Ca4 Ga3 Ge1 (Pmm2); SevenNet-0 (machine-learned potential); cell volume per atom 26.3 Å³/atom
Ga3 Li1 Ni2 O8 (Cm); PBE+U; cell volume per atom 10.4 Å³/atom
Al1 Au4 Ca5 (P4/mmm); SevenNet-0 (machine-learned potential); cell volume per atom 24.8 Å³/atom
ZrAs2O6F2 (P-3m1), +2.4% uniaxial strain along [0001]; r2SCAN+D3(BJ) (remark: doubtful: it relaxed to a cell whose proportions differ from the given one's by over 8%); cell volume per atom 14.8 Å³/atom
Rh5Al3 (Cmmm), +2% biaxial strain in the (010) plane; CHGNet 0.3.0 (machine-learned potential); cell volume per atom 14.1 Å³/atom
ordered Ge0.375Sn0.375Si0.25 (Cm), biaxially strained by +1% in the (001) plane; MACE-MPA-0 (machine-learned potential); cell volume per atom 26.7 Å³/atom
Cu1 Se1 Te1 V6 (P-6); HSE06; cell volume per atom 14.4 Å³/atom
C5H12Te4 (I-4); rVV10; cell volume per atom 14.3 Å³/atom